First-principles data

low-cristobalite SiO2 (101) facet terminated by single silanols at 4.9/nm², adsorbed product of the step O-W(NtBu)2(NMe2)* + O3 → O-W(NtBu)2(NMeCH2-OOOH)* (earlier: W(NtBu)2(NMe2)2 binds at O-H and loses NMe2 as HNMe2), coverage 0.61 per nm² by r²SCAN on r²SCAN+rVV10 geometries (remark: the product may have lower forms) => change in the vacuum energy level from the adsorbate-free to the adsorbate-covered surface -0.64 eV